Computed values

r2SCAN with spin–orbit coupling run on C6H5FN2O4 (Pc, #7) finished: energy separation of the spin-split valence bands = 0.00 meV, spin-orbit-induced spin splitting in the conduction band = 0.00 meV
r2SCAN meta-GGA run on Ca2Zn2Ga (Immm, #71) finished: formation energy = -0.4 eV per atom
r2SCAN meta-GGA run on Ru2MoGe (P4/mmm, #123) finished: closest Ru–Ge contact distance = 2.55 Å, closest Ru–Mo contact distance = 2.74 Å
r2SCAN meta-GGA run on La3Zn2Al4 (C2/m) finished: 44 component of the elastic stiffness tensor in Voigt notation = 52.8 GPa, 55 component of the elastic stiffness tensor in Voigt notation = 24.6 GPa, 66 component of the elastic stiffness tensor in Voigt notation = 55.6 GPa, 15 component of the elastic stiffness tensor in Voigt notation = -5.2 GPa, 25 component of the elastic stiffness tensor in Voigt notation = 3.9 GPa, 35 component of the elastic stiffness tensor in Voigt notation = -18.4 GPa
r2SCAN meta-GGA run on PdAu3In3Sn3 (P3m1, #156) finished: reflectivity at 450 nm = 75 %, reflectivity at 550 nm = 75 %, reflectivity at 633 nm = 74 %, reflectivity at 650 nm = 74 %
r2SCAN meta-GGA run on La3C3Cl2 (P21/c) finished: 11 component of the elastic stiffness tensor in Voigt notation = 105 GPa, 12 component of the elastic stiffness tensor in Voigt notation = 43.0 GPa, 13 component of the elastic stiffness tensor in Voigt notation = 31.5 GPa, 22 component of the elastic stiffness tensor in Voigt notation = 98.8 GPa, 23 component of the elastic stiffness tensor in Voigt notation = 29.3 GPa, 33 component of the elastic stiffness tensor in Voigt notation = 91.5 GPa
r2SCAN meta-GGA run on Rh2PtInB (P4/mmm, #123) finished: formation energy = -0.4 eV per atom
r2SCAN meta-GGA run on KAu3In4 (P4/mmm, #123) finished: atomic volume = 25 Å^3/atom
r2SCAN meta-GGA run on La3Ru (Cmcm, #63) finished: formation energy = -0.2 eV per atom
r2SCAN+rVV10 run on Li3AuI4 (Pmn21) finished: ⟨V_Bader⟩(Li) = 4.1 Å³, ⟨V_Bader⟩(Au) = 29.7 Å³, ⟨V_Bader⟩(I) = 53.3 Å³
r2SCAN meta-GGA run on Ba2Pt6GaSb (C2/m, #12) finished: calculated Eg = 0.0 eV
r2SCAN+rVV10 run on Rb3PbSn2Cl9 (P-3m1, #164) finished: m*_DOS (electrons) = 0.68 m0, effective DOS Nc (T = 300 K) = 1.4e+19 cm⁻³, energy offset of the second conduction band from the first = 0.00 eV, hole effective mass mp* = 0.15 m0, m*_DOS,h = 0.14 m0, effective valence band density of states (300 K) = 1.3e+18 cm⁻³
r2SCAN+rVV10 run on HgGaAlSe2S2 (C2, #5) finished: absolute value of the nuclear quadrupole coupling constant of aluminum = 2.56 MHz, highest NQR transition frequency for Al = 0.681 MHz, Se-site Vzz = -15.5 ×10²¹ V/m², quadrupole asymmetry parameter for selenium = 0.59, S-site Vzz = -8.24 ×10²¹ V/m², quadrupole asymmetry parameter for sulfur = 0.52
r2SCAN+U run on CuU3O10 (P-1, #2) finished: formation energy = -3.0 eV per atom
r2SCAN+U run on Cs2AcPu3O12 (C2/m) finished: Cs-site Vzz = 7.52 ×10²¹ V/m², quadrupole asymmetry parameter for cesium = 0.63, absolute value of the nuclear quadrupole coupling constant of cesium = 0.624 MHz, highest NQR transition frequency for Cs = 0.128 MHz, Ac-site Vzz = -24.6 ×10²¹ V/m², quadrupole asymmetry parameter for actinium = 0.76
r2SCAN+rVV10 run on Ba2AuAs (R3m, #160) finished: energy offset between the first and second valence bands = 0.00 eV